Simulation summary

| Formula | Space group | Case | Method | Remark | E_surf [J/m²] |
|---|---|---|---|---|---|
| Cd7CuGaMg23O32(10-1) surface | Cm, #8 | - | DFT-r2SCAN | may be polar | 1.52 |
| Hf3N8Sc4(001) surface | I4/mmm, #139 | - | DFT-r2SCAN | - | 1.22 |
| Ni4O6Pt(010) surface | Fddd, #70 | - | r2SCAN+U | - | 1.32 |
| BMoRe2(021) surface | Cmcm, #63 | - | DFT-PBEsol | - | 3.72 |
| CaO3(101) surface | P-42_1m, #113 | - | r2SCAN+rVV10 | - | 0.89 |
| ordered Ta0.5Nb2.5Se4(001) surface | Pm, #6 | - | DFT-r2SCAN | - | 0.63 |
| GeMoO4(101) surface | P2_12_12, #18 | - | r2SCAN+U | - | 0.93 |
| OsAsP | Pmn21 | (100) surface | DFT-r2SCAN | - | 1.88 |
| Ge6La5Th3(10-1) surface | P1, #1 | - | DFT-r2SCAN | - | 1.04 |
| STe2(310) surface | C2, #5 | - | r2SCAN+rVV10 | - | 0.29 |
| BeSe2Zn(100) surface | Pna2_1, #33 | - | DFT-r2SCAN | - | 0.43 |
| C3SiZr4(10-12) surface | P6_3/mmc, #194 | - | DFT-r2SCAN | - | 2.30 |
| LaPtAuSn2 | P21/m | (103) surface | DFT-r2SCAN | - | 1.00 |
| Mg15NiO16(210) surface | P4_2/mmc, #131 | ISPIN = 1 | DFT-r2SCAN | perhaps lowered by a distortion | 0.09 |
| Ga8Li7Te16Tl(100) surface | P-4, #81 | - | DFT-r2SCAN | - | 0.23 |
| IrCuGa2 | P4/mmm | (112) surface | DFT-r2SCAN | - | 0.91 |
| NNi2Ta3W(110) surface | P4mm, #99 | ISPIN = 1 | DFT-r2SCAN | - | 2.37 |
| AlFe2Rh3(01-12) surface | P-3m1, #164 | - | DFT-r2SCAN | - | 2.06 |
| AlTaN2 | P63/mmc | (20-21) surface | DFT-r2SCAN | may be polar | 2.66 |
| Ge7N32RuSr32(110) surface | C2, #5 | - | DFT-r2SCAN | - | 0.85 |
| As2O5Si(001) surface | P2_1, #4 | - | DFT-r2SCAN | - | 0.04 |
| Ag2BiF4I(101) surface | P4/mmm, #123 | - | DFT-r2SCAN | perhaps lowered by a distortion | 0.34 |
| LiN3Th2(112) surface | Immm, #71 | - | DFT-r2SCAN | - | 1.04 |
| OSnTi3(100) surface | Pm-3m, #221 | - | r2SCAN+rVV10 | - | 1.55 |